Computed values

1. hydroxylated monoclinic HfO2(001) surface (7.6 bridging OH/nm²), surface Hf atom (bonded to 7 O, and to N of the adsorbate; 1.3 Å below the adsorbate-free surface's top heavy atom) beside intact adsorbed N2H4, θ = 0.95 nm⁻²: r2SCAN ΔSCF on r2SCAN+rVV10 geometries (remark: its lab check passed, but had no case like this; its calibration, in a metal, may not carry over; less sure for a transition metal in a compound) BE(Hf 4f7/2) relative to E_vac of the surface prior to adsorption (single-line experimental calibration) 21.63 eV
2. vapor-phase elimination of atomic H from BH2(NiPr2) to give BH(NiPr2): ωB97M-V//ωB97X-D3(BJ) (remark: not checked against measurements) 0 K bond dissociation energy 4.55 eV
3. reaction Ru(C2H5)Cp(CO)2* + O* → Ru(CH3CH)Cp(CO)2* + OH* on Ru(10-11): harmonic transition-state theory on optB88-vdW//rev-vdW-DF2 (remark: the same calculation in rev-vdW-DF2 missed its lab check on barriers; the barrier may be far too high, as the path may not begin at the reactant's lowest pose) log10(kf/s⁻¹) at 200 °C, per site at unit coverages -3.9, log10(kf/s⁻¹) at 300 °C, per site at unit coverages -0.9, log10(kf/s⁻¹) at 400 °C, per site at unit coverages 1.2
4. vacancy on the Ga site near the interface of Al2SiO5 and GaN (0001), in GaN, 6.1 Å from interface 1 (GaN (0001), Ga face, against Al2SiO5), 4 N neighbours: HSE (remark: one site in one model; the defect moves or rebonds away from this site; a broken-symmetry spin state; this method missed its lab check) effective electron correlation energy, U_eff, of the defect in charge state +1 -0.28 eV
5. a 2-atom Pd cluster on α-cristobalite SiO2(101) with 4.9 F per nm², unreacted with the surface: r2SCAN+rVV10 (remark: this method missed its lab check) E(heaped or upright) − E(flat-lying) 0.38 eV
6. initially clean Cu(100) surface with Cl at a coverage of 7.9 × 10¹⁴ cm⁻², recoil ejection of Cl from the surface, outermost Cl atom with 4 Cl-Cu bonds to the surface, recoil along the outward surface normal, 1.01 nm² cell, 0 K: PBEsol on r2SCAN geometries (remark: the same calculation in r2SCAN missed its lab check on differences between elements' cohesive energies) frozen-geometry removal energy E_rem of neutral Cl 3.51 eV
7. rocksalt MgO, Ti at the Mg position neighboring Na at the Mg position, 0 charge state, S = 1/2, symmetry close to Cs: DD-PBE0 on HSE06 geometries total net spin on magnesium atoms 0.01 electrons, total net spin on sodium atoms 0.00 electrons, total net spin on oxygen atoms 0.10 electrons, total net spin on titanium atoms 0.90 electrons
8. Al(N(CH3)2)3 adsorbed on Al-terminated θ-CuAl2(001) precovered with 3.8 N(CH3)2 per nm², periodic surface cell of 1.83 square nanometres: optB88-vdW//rev-vdW-DF2 (remark: the same calculation in rev-vdW-DF2 missed its lab check on clean surfaces; the surface itself rearranges; the layer rearranges into a higher form than its reference, and a lower one may exist) energy of adsorption (negative = exothermic) -1.16 eV, coverage-induced change in adsorption energy from the clean surface (positive if weaker) 1.64 eV
9. reaction Ru(tmm)(CO)3* → Ru(CH2C(CH)CH2)(CO)3* + H* on Al-terminated RuAl(100) precovered with 14.9 Al per nm², 1.61 nm² cell, tmm: trimethylenemethane: harmonic transition-state theory on RPBE//rev-vdW-DF2 (remark: the surface itself rearranges; an adsorbed state may be short-lived; the layer is metastable; a lower path, on which other bonds change too, may exist; may be too fast, as any rise to the separated fragments isn't counted; the reactant is unbound in this method, so this means little) log₁₀ of the forward rate constant kf (s⁻¹) at 200 °C 9.0, log₁₀ of the forward rate constant kf (s⁻¹) at 300 °C 10.3, log₁₀ of the forward rate constant kf (s⁻¹) at 400 °C 11.2
10. Si2H6 on silicon-terminated tetragonal WSi2(112) with a pre-existing CO coverage of 9.6 per nm², periodic surface cell of 1.24 square nanometres: rev-vdW-DF2 (remark: this method missed its lab check on clean surfaces; the surface itself rearranges; the layer rearranges into a lower form than its reference; an adsorbed state may be short-lived; the layer has a lower arrangement that the search missed; the search may have missed a lower arrangement of the layer; may include a further rebuilding of the surface; the layer is metastable) energy of adsorption (negative = exothermic) -0.41 eV, coverage-induced change in adsorption energy from the clean surface (positive if weaker) -0.02 eV
11. NbN(100) surface carrying 10.3 adsorbed hydrogen atoms per nm², with no adsorbates beforehand, in-plane supercell area: 0.78 nm2: r2SCAN+rVV10 (remark: a rebuilt layer, which a real surface needn't reach) initial-state mean Bader charge of the surface niobium atoms that go on to bond 1 added H 1.78 e, ⟨q_Bader⟩ after modification, surface Nb coordinated by 1 added H 1.78 e, starting mean length of the surviving Nb–N back bonds at surface Nb to which 1 added H will be bonded 2.195 Å, mean d(Nb–N) of intact back bonds, post-modification, surface Nb with 1 added H 2.206 Å
12. a-GaZnO (Ga:Zn = 2:1), O atom (bonded to 2 Ga and 1 Zn at 1.87 to 1.94 Å), quenched, defect-free, sample ID 4: LAK on r2SCAN geometries (remark: such values missed their lab check; a learned potential made the glass) ¹⁷O QCC (C_Q) 5.06 MHz
13. Si(100)-(2×1) slab with one OH at the same end of every dimer in a row and one H at the opposite end, C atom (in a molecule with no bond to the surface; bonded to 2 H, N and C; one of 3 alike) of intact adsorbed NEt3, θ = 0.85 nm⁻²: HSE06 ΔSCF on r2SCAN+rVV10 geometries (remark: not checked against measurements; the surface is metastable, as it has a lower form) core-level C 1s binding-energy shift (relative to C bonded to 2 H, N and C in gaseous NEt3) -0.54 eV
14. fluorinated (-111) surface of monoclinic ZrO2 with 18.0 F atoms per nm², ligand transfer F* + Ga(CH3)3 → CH3* + GaF(CH3)2, which hands CH3 to a top Zr atom (originally bonded to 5 F and 3 O), in-plane supercell area: 1.33 nm2: r2SCAN+rVV10 (remark: this method missed its lab check on barriers; a lower path may exist; a more strongly bound state lies off this path; the starting site has a lower form; the surface is metastable, as it has a lower form) overall activation barrier including product desorption (maximum energy increase from any state to a subsequent one) 1.53 eV
15. a-InGaZnO (In:Ga:Zn = 4:1:1), O atom (bonded to 3 In and 1 Zn; 3.33 Å from the defect) at an O vacancy with one H 3.5 Å away (charge -1; as H on metal; the missing O was bonded to 2 In and 1 Ga; the metals nearest to the vacant site are In at 1.7 Å, In at 1.8 Å, In at 2.1 Å, In at 3.0 Å and In at 3.6 Å): r²SCAN (remark: not checked against measurements; a learned potential made the glass; it may ionize in a larger cell; metals trap two of the electrons, and in HSE06 such forms are almost never as stable as charge +1; without the cell's charged background, about 0.2 eV higher per unit of positive charge; with the core hole its sign may differ) O 1s binding energy shift in the initial-state approximation, relative to the O mean in the pristine film -0.15 eV, O 1s BE shift (initial state only, same atom, defective minus pristine) -0.06 eV
16. HBr/GeO2(110) (rutile, 2.8 molecules nm⁻² adsorbed on the clean surface), in-plane supercell area: 1.07 nm2: rev-vdW-DF2//r2SCAN+rVV10 (remark: sensitive to the slab's thickness) change in vacuum level on surface modification, aligned to the potential in the slab interior -0.32 eV
17. Mo (Im-3m), cleavage through a sheet of Te on Mo sites in the (100) plane, 2.52 Te per nm² or 1 per 4 primitive cells of the plane, neutral cell, cut between atomic planes 1.58 Å apart: PBEsol on rescaled r2SCAN geometries (remark: not checked against measurements; may be of another magnetic state) change in rigid work of separation per Te atom relative to the pure crystal -3.31 eV, σ_max of the rigid traction–separation curve (estimated at the r²SCAN peak position) 35.0 GPa, peak traction change Δσ_max/σ_max,0 relative to the pure crystal (estimated at the r²SCAN peak opening) -17.0 %